Q: What does LAK give for niobium replacing indium (Nb_In) in InN (F-43m, No. 216) (1 in every 16 substituted) (remark: doubtful: it includes the strain energy of another functional's geometry)?
A: The substitution energy E_sub is -0.87 eV.

Task: estimate the HSE06 result for B2Li2SSe3 (C2, No. 5).
Answer: energy relative to the composition-weighted average of LiBSe2 and LiBS2 in their I-42d forms 2.663 meV atom⁻¹ and hole effective mass (harmonic mean over directions) 0.398 m₀

Q: What does SOGGA give for a neutral zinc monovacancy (V_Zn) (next to 4 Al and 8 Zn) in AlZn3 (P4/mmm, No. 123) (32-atom supercell) (remark: doubtful)?
A: The DOS within ~0.4 eV of EF is 0.284 states/eV per atom.

Task: estimate the rev-vdW-DF2 result for Sb4SSeTe4 (Cm) (remark: doubtful: the gap is so narrow that the bands may be inverted).
Answer: hole effective mass (harmonic mean over directions) 0.182 m₀